Simulation summary

a-Al$_2$O$_3$ with an OH site density of 7.2 sites/nm², trimethoxy(phenyl)silane adsorbed, 2.22 nm² cell, gas at 10 Pa by transition-state theory on rev-vdW-DF2//r2SCAN+rVV10 (remark: not checked against measurements; one patch of a glass that a learned potential made; the slab has a lower form) -> lg θ$_{eq}$ for molecular adsorption at 250 °C, with no reactions considered -3.7
reaction AlF* + H* → Al* + HF* on Al/Co-terminated CoAl(110) by optB88-vdW//rev-vdW-DF2 (remark: the same calculation in rev-vdW-DF2 missed its lab check; the top lies below the separated reactants or products) -> energy barrier measured from the isolated adsorbed reactants 2.71 eV
the reaction Si2H6* → SiH3SiH2* + H* on Mo(110) precovered with 1.7 (CH3)3CN per nm², 1.75 nm² cell by rev-vdW-DF2 (remark: this method missed its lab check on clean surfaces' barriers; the saddle is mainly another motion than the bond's breaking) -> reverse activation barrier from the separately adsorbed products 3.01 eV, transition-state energy referenced to the vapor-phase reactant -0.25 eV
adsorbed cyclo[C(C(C)(CH))CHCHC(CH$_2$)CHCH] on the Ru(0001) surface by r2SCAN+rVV10//rev-vdW-DF2 (remark: the same calculation in rev-vdW-DF2 missed its lab check) -> ΔE$_{form}$ (ref. CH$_4$(g) and H$_2$(g)) 9.55 eV
gas-phase silylation Cu(hfac)(vtms) + SiH4 → Cu(SiH3)(vtms) + Hhfac, Hhfac: hexafluoroacetylacetone (enol), hfac: hexafluoroacetylacetonate, vtms: vinyltrimethylsilane, SiC5H12 by ωB97M-V//ωB97X-D3(BJ) (remark: not checked against measurements) -> H(products) − H(reactants) at 298 K 142.8 kJ mol⁻¹, ΔG$_{rxn}$ (100 °C, 1 bar) 117.4 kJ mol⁻¹, ΔG$_{rxn}$ (200 °C, 1 bar) 110.4 kJ mol⁻¹, ΔG$_{rxn}$ (300 °C, 1 bar) 103.4 kJ mol⁻¹, ΔG$_{rxn}$ (400 °C, 1 bar) 96.4 kJ mol⁻¹
P_Mo defect at a depth of 4.6 Å in Mo/Si-terminated tetragonal MoSi$_2$(110), P relaxes off the site by r2SCAN+rVV10 on rescaled rev-vdW-DF2 geometries (remark: the same calculation in rev-vdW-DF2 missed its lab check on pure metals) -> substitution energy E$_{sub}$ with PH$_3$ gas minus 3/2 H$_2$ as the P reservoir and solid Mo as the Mo reservoir 5.03 eV
oxygen vacancy (V_O) in the vicinity of the SiO$_2$/GaN(1-100) interface, 0.7 Å into the amorphous SiO2 from interface 2, at a site bonded to 1 Ga + 1 Si by TASK (remark: one site in one model; a metastable level in HSE06; not converged with the cell's size; the same calculation in HSE06 missed its lab check) -> +2/+1 trap level above the GaN valence band edge 1.31 eV, +1/0 trap level above the GaN valence band edge 0.83 eV
hydroxylated monoclinic HfO2(-111), with 2.3 terminal OH and 2.3 bridging OH per nm², after replacing 4.6 OH per nm² by Cl, 1.31 nm² cell by r2SCAN+rVV10 -> ΔE$_{vac}$ vs. the unmodified surface (referenced to the potential deep in the slab) 1.06 eV
polar orthorhombic (Pca21) ZrO2 with Ge on 6.25% of the cation sites, (001) film at -3% biaxial strain, one quasi-random Zr30Ge2O64 cell, uniform polarization reversal with oxygen crossing the cation planes, through Pbcm by r2SCAN+rVV10 (remark: not checked against measurements) -> polarisation switching barrier 98.7 meV per formula unit, energy offset of the reversed-polarization state from the starting state, without dopant migration 0.3 meV per formula unit, half of the polarisation reversal 2P_s along the c-axis 72.3 μC/cm²
Si(100)-(2×1), with one OH and one H on each dimer, and every OH on the same side of the row, surface Si atom (bonded to H and 2 Si, and to C of the adsorbate; 1.4 Å below the adsorbate-free surface's top heavy atom) beside reacted 3-hexyne (inserted into a surface Si-Si bond), coverage 0.85 per nm² by PBEsol ΔSCF on r2SCAN+rVV10 geometries (remark: other products may be lower) -> Si 2p3/2 binding energy (referenced to the vacuum level of the adsorbate-free surface, calibrated to one measured line) 103.99 eV, Si 2p3/2 chemical shift referenced to the substrate's own Si 2p3/2 line 0.28 eV
Cl$_2$/Ge(100)-(2×1)-Cl (one Cl bonded to each dimer atom), coverage 0.78 per nm², reacted: split into 2 × Cl (on Ge), 1 Cl-Cl bond opened by rev-vdW-DF2//r2SCAN+rVV10 (remark: not checked against measurements; other products may be lower) -> energy of reactive adsorption from the gas phase, negative for exothermic adsorption -1.52 eV
SnH$_2$(PH$_3$)(g) dissociating to SnH$_2$(g) and PH$_3$(g) by ωB97M-V//ωB97X-D3(BJ) (remark: not checked against measurements) -> D_0 0.56 eV